Calculated properties

At the optB88-vdW//rev-vdW-DF2 level, Al/Ru-terminated RuAl(110) with adsorbed CH3C(CH3)CH3 (remark: the same calculation in rev-vdW-DF2 missed its lab check; some starts fell apart, so it may be short-lived) shows a ΔE_form (ref. CH4(g) and H2(g)) of 2.25 eV.
At the r2SCAN level, interstitial-type O defect near the boundary of non-crystalline HfO2 on non-crystalline InGaZnO4 (3.2 Å into the amorphous HfO2 from interface 2, bonded to 1 Hf + 1 O at charge +2, bonded to 1 Ga + 2 In + 1 Zn at charge -2, Fermi level at the VBM of amorphous InGaZnO4, against O2 molecules) (remark: one site in one model; its depth differs with its charge; not checked against measurements) shows a defect formation energy in charge state +1 of 0.80 eV.
At the r²SCAN+rVV10//rev-vdW-DF2 level, adsorbed CH3O on Mo(110) with preadsorbed C6H6 at 1.7 per nm² (lateral cell area: 1.75 nm²) (remark: the same calculation in rev-vdW-DF2 missed its lab check on clean surfaces) shows a formation energy w.r.t. CH4(g) + H2O(g) + H2(g) of -0.42 eV.
According to r²SCAN+rVV10//rev-vdW-DF2, SiH2I on Si-terminated NbSi2(10-12) with 13.7 preadsorbed Si atoms per nm² (lateral cell area: 1.53 nm²) (remark: the same calculation in rev-vdW-DF2 missed its lab check on clean surfaces; the layer has a lower arrangement that the search missed) has a formation energy w.r.t. SiH4(g) + HI(g) + H2(g) of -1.69 eV.